Computed values

With MACE-MPA-0+D3(BJ) (machine-learned potential), we obtain for rhombohedral HgZnO₂ (space group R-3m) a volume of 13.8 Å³/atom.

Calculations on tetragonal PrZnSbO (space group P4/nmm) with DFT-PBEsol yield a volume of 19.7 Å³/atom.

With DFT-r2SCAN, we obtain for monoclinic Li₂UBr₆ (space group C2/m) a volume of 29.8 Å³/atom.

With DFT-PBEsol, we obtain for monoclinic ZrTiNi₄Si₁₂ (space group C2/m) a volume of 14.3 Å³/atom.

With SevenNet-0 (machine-learned potential), we obtain for Y3Cu4Si3Ge (space group Imm2) a volume of 17.1 Å³/atom.

With DFT-HSE06, we obtain for trigonal ScAgTe₂ (space group P-3m1) a volume of 26.5 Å³/atom.

With DFT-r2SCAN, we obtain for orthorhombic NiIn₂ (space group Fddd) a volume of 18.3 Å³/atom.

Calculations on Sn4Se5 (space group I4/m) with DFT-PBEsol yield a volume of 26.6 Å³/atom.